Computed values

According to DFT (r2SCAN), cubic AlPdV6 (space group Pm-3) has a magnitude of the Pd quadrupole coupling constant of 9.10 MHz, a highest-frequency Pd NQR line of 2.73 MHz, an electric field gradient V$_{zz}$ at Al of 0.12 ×10²¹ V/m², an Al quadrupolar asymmetry parameter η$_Q$ of 0.00, a magnitude of the Al quadrupole coupling constant of 0.427 MHz and a highest-frequency Al NQR line of 0.128 MHz.
According to r2SCAN+U, Ni2HfGeO6 (space group R3) has a magnitude of the Ge quadrupole coupling constant of 6.83 MHz and a highest-frequency Ge NQR line of 1.14 MHz.
At the r2SCAN+rVV10 level, tetragonal Bi$_2$Mg$_4$RbSb (space group P4/mmm) shows a magnitude of the Mg quadrupole coupling constant of 7.41 MHz, a highest-frequency Mg NQR line of 2.18 MHz, an electric field gradient V$_{zz}$ at Bi of 10.4 ×10²¹ V/m², a Bi quadrupolar asymmetry parameter η$_Q$ of 0.00, a magnitude of the Bi quadrupole coupling constant of 106 MHz and a highest-frequency Bi NQR line of 17.7 MHz.
At the DFT (r2SCAN) level, triclinic VBiCaO$_5$ (space group P-1) shows a magnitude of the Bi quadrupole coupling constant of 731 MHz, a highest-frequency Bi NQR line of 120 MHz, an electric field gradient V$_{zz}$ at V of 2.97 ×10²¹ V/m², a V quadrupolar asymmetry parameter η$_Q$ of 0.62, a magnitude of the V quadrupole coupling constant of 3.74 MHz and a highest-frequency V NQR line of 0.768 MHz.
At the DFT (r2SCAN) level, tetragonal Ga$_4$Mg$_3$Ca (space group P4/mmm) shows a magnitude of the Ga quadrupole coupling constant of 6.34 MHz and a highest-frequency Ga NQR line of 3.49 MHz.
At the DFT (r2SCAN) level, hexagonal GaRu$_3$Sc$_3$Ge$_2$ (space group P-62m) shows a magnitude of the Ru quadrupole coupling constant of 72.8 MHz, a highest-frequency Ru NQR line of 21.8 MHz, an electric field gradient V$_{zz}$ at Ga of -0.16 ×10²¹ V/m², a Ga quadrupolar asymmetry parameter η$_Q$ of 0.00, a magnitude of the Ga quadrupole coupling constant of 0.669 MHz and a highest-frequency Ga NQR line of 0.335 MHz.
According to DFT (r2SCAN), Hf2CrIn (space group P4/mmm) has a magnitude of the Cr quadrupole coupling constant of 19.6 MHz, a highest-frequency Cr NQR line of 9.81 MHz, an electric field gradient V$_{zz}$ at In of -2.13 ×10²¹ V/m², an In quadrupolar asymmetry parameter η$_Q$ of 0.00, a magnitude of the In quadrupole coupling constant of 39.7 MHz and a highest-frequency In NQR line of 6.61 MHz.
At the DFT (r2SCAN) level, tetragonal Bi$_2$PrO$_4$I (space group P4/mmm) shows a magnitude of the O quadrupole coupling constant of 4.75 MHz, a highest-frequency O NQR line of 1.30 MHz, an electric field gradient V$_{zz}$ at I of 8.63 ×10²¹ V/m², an I quadrupolar asymmetry parameter η$_Q$ of 0.00, a magnitude of the I quadrupole coupling constant of 143 MHz and a highest-frequency I NQR line of 43.0 MHz.
At the r2SCAN+U level, tetragonal CrMgK$_2$F$_6$ (space group I4/mmm) shows a magnitude of the Mg quadrupole coupling constant of 4.90 MHz, a highest-frequency Mg NQR line of 1.47 MHz, an electric field gradient V$_{zz}$ at Cr of -6.38 ×10²¹ V/m², a Cr quadrupolar asymmetry parameter η$_Q$ of 0.00, a magnitude of the Cr quadrupole coupling constant of 23.1 MHz and a highest-frequency Cr NQR line of 11.6 MHz.
According to r2SCAN+U, monoclinic Am$_2$GaMnO$_6$ (space group P2$_1$/c) has a magnitude of the Ga quadrupole coupling constant of 38.9 MHz and a highest-frequency Ga NQR line of 20.8 MHz.
At the r2SCAN+rVV10 level, Cs3InAs2 (space group Ibam) shows a magnitude of the As quadrupole coupling constant of 123 MHz and a highest-frequency As NQR line of 61.8 MHz.
At the r2SCAN+rVV10 level, Rb2CaThTe4 (space group P2/m) shows a magnitude of the Th quadrupole coupling constant of 990 MHz and a highest-frequency Th NQR line of 282 MHz.
At the DFT (r2SCAN) level, tetragonal SnTiSc$_2$N (space group P4/mmm) shows a magnitude of the N quadrupole coupling constant of 1.02 MHz and a highest-frequency N NQR line of 0.765 MHz.
According to DFT (r2SCAN), LiGaSiO4 (space group Pna21) has a magnitude of the Ga quadrupole coupling constant of 5.13 MHz, a highest-frequency Ga NQR line of 2.84 MHz, an electric field gradient V$_{zz}$ at Si of -0.93 ×10²¹ V/m² and a Si quadrupolar asymmetry parameter η$_Q$ of 0.43.
According to DFT (r2SCAN), tetragonal AlTaIr$_2$ (space group P4/mmm) has a magnitude of the Al quadrupole coupling constant of 0.704 MHz and a highest-frequency Al NQR line of 0.211 MHz.
According to DFT (r2SCAN), tetragonal Ag$_3$La$_2$Ba (space group P4/mmm) has a magnitude of the La quadrupole coupling constant of 18.8 MHz and a highest-frequency La NQR line of 4.04 MHz.